First-principles data

A 2D sheet of ordered ZrS1.25Se0.75 (+3.2% biaxial strain in its plane) was studied in DFT (PBEsol), where its directionally averaged hole effective mass (harmonic mean) equals 0.225 m0, its ΔE vs. the undeformed cell equals 20.24 meV/atom and its average in-plane stress (tensile positive) equals 2.481 N/m. Within DFT (PBEsol), HfSi4C5 (R3m) is found to have a directionally averaged hole effective mass (harmonic mean) of 0.772 m0. Within DFT (PBEsol), a 2D sheet of NbOBrI (+1.5% biaxial strain in its plane) (remark: doubtful) is found to have a directionally averaged hole effective mass (harmonic mean) of 2.303 m0. Within DFT (PBE), Pb2ZrTiO6 (Amm2, No. 38) (remark: doubtful) is found to have a directionally averaged hole effective mass (harmonic mean) of 0.613 m0. Within DFT (PBEsol), HfZrGe2O8 (C222) (remark: doubtful) is found to have a directionally averaged hole effective mass (harmonic mean) of 4.569 m0. Within DFT (LDA), SiC (P-6m2) (+3.6% biaxial strain in the (0001) plane) (remark: doubtful) is found to have a directionally averaged hole effective mass (harmonic mean) of 0.707 m0. In the lab, unstrained SiC (α, hexagonal, P63mc) shows a hole mass of 1 m_e. InAlP2 (R3m) (+2.4% uniaxial strain along [11-20], other dimensions held) was studied in DFT (LDA), where its directionally averaged hole effective mass (harmonic mean) equals 0.241 m0, its ΔE vs. the undeformed cell equals 5.405 meV/atom and its uniaxial stress σ (positive in tension) equals 3.178 GPa. Within DFT (PBEsol), KNaO8I2 (R-3m, No. 166) (remark: doubtful) is found to have a directionally averaged hole effective mass (harmonic mean) of 4.074 m0.